Simulation summary

r2SCAN gives SrIrZnGa intermetallic (R3m) an average Bader volume of Sr of 21.2 Å³, an average Bader volume of Ir of 29.9 Å³, an average Bader volume of Zn of 19.8 Å³ and an average Bader volume of Ga of 18.4 Å³.
r2SCAN+rVV10 gives VFrP2S7 (C2) an electron effective mass m* parallel to the reciprocal axis a* of 4.0 m₀, an electron effective mass along [010] of 26 m₀ and an effective mass of electrons along the crystallographic c axis of 42 m₀.
r2SCAN shifted to the HSE06 gap predicts that Cu3P8S6Cl3 (Pnma) has a n(0) of 2.33, an ε_inf of 5.41, a n at 589 nm of 2.46, a long-wavelength birefringence of 0.259, a birefringence at 589 nm of 0.325 and an Abbe number of 12.
r2SCAN+U predicts that CrCa2SbO6 (P2_1/m) has a shear modulus G of 97.5 GPa, a Young's modulus E of 246 GPa, a lateral contraction ratio ν of 0.26, a D_calc of 5.05 g/cm³, a bulk modulus (K) of 172 GPa and an AU of 0.08.
r2SCAN gives sodium thallium yttrium oxide (Na4TlY3O8) (R-3m) a volume per atom of 13.7 Å^3/atom.
r2SCAN gives Fe2Pt3Cu intermetallic (P4/mmm) a ρλ along the worst axis of 12.6 ×10⁻¹⁶ Ω m² and a charge-current spin polarization Pj of 35 %.
r2SCAN gives SrIrF6 (C2/m) an effective density of states for holes at T = 300 K of 6.3e+20 per cm³, a valence-band separation Ev1 − Ev2 within the VBM spin channel of 0.01 eV and an energy offset to the valence-band maximum of the other spin channel of 0.25 eV.
r2SCAN+rVV10 predicts that zinc tin telluride (Zn2SnTe4) (P-42m) has a reflectance at 450 nm of 35 %, a reflectance at 550 nm of 31 %, a reflectance at 633 nm of 30 % and a reflectance at 650 nm of 30 %.
r2SCAN+U shifted to the HSE06 gap predicts that orthorhombic VCrO4 has a photon energy hν at the 1 per micron onset of direct absorption of 4.06 eV, a calculated absorption onset energy minus bandgap of 0.29 eV, a photon energy hν at the 10 per micron onset of direct absorption of 4.12 eV, an α at 589 nm (direct transitions only) of 0.00 per μm and a limiting efficiency of a 0.5-micrometre-thick solar cell based on the direct absorption spectrum of 0.0 %.
r2SCAN gives actinium iridium boride (Ac2Ir5B4) (Fmmm) a dNN(Ir–B) of 2.17 angstrom and a dNN(Ac–B) of 3.10 angstrom.
r2SCAN predicts that Sc6SiP2Se3 (C2/m) has a scandium 3d occupation number per atom of 1.8, an occupied Sc 3d band center relative to the Fermi level of -3.12 eV, a silicon 3p occupation number per atom of 3.4, an occupied Si 3p band center relative to the Fermi level of -2.09 eV, a phosphorus 3p occupation number per atom of 4.1 and an occupied P 3p band center relative to the Fermi level of -3.48 eV.
r2SCAN shifted to the HSE06 gap gives potassium thallium tin oxide (K3Tl3SnO8) (R-3m) a n(0) of 1.99, an ε_inf of 3.96, a n at 589 nm of 2.08, a long-wavelength birefringence of 0.144, a birefringence at 589 nm of 0.168 and a photon energy hν at the 1 per micron onset of direct absorption of 3.05 eV.